Compound & Symmetry & Method & Result \\
\hline
WMo2Se2S4 & P3m1 & r²SCAN+rVV10 shifted to the HSE06 gap & optical absorption edge at 10 μm⁻¹ (direct transitions only) 2.32 eV \\
triclinic C10H18AgN3O6 & P-1 & r²SCAN+rVV10 shifted to the HSE06 gap & optical absorption edge at 10 μm⁻¹ (direct transitions only) 2.57 eV; direct absorption coefficient at 589 nm 7.6 per μm \\
triclinic C12H14Br2N2PdS & P-1 & r²SCAN+rVV10 shifted to the HSE06 gap & optical absorption edge at 10 μm⁻¹ (direct transitions only) 4.75 eV \\
rhombohedral KAtBr2 & R-3m & r²SCAN+rVV10 shifted to the HSE06 gap & optical absorption edge at 10 μm⁻¹ (direct transitions only) 4.30 eV \\
monoclinic Na2C2O4N8·3H2O & C2 & r²SCAN shifted to the HSE06 gap & optical absorption edge at 10 μm⁻¹ (direct transitions only) 3.44 eV \\
K2FeCr2O8·2H2O & P-1 & r²SCAN+U shifted to the HSE06 gap & optical absorption edge at 10 μm⁻¹ (direct transitions only) 3.17 eV; direct absorption coefficient at 589 nm 6.3 per μm \\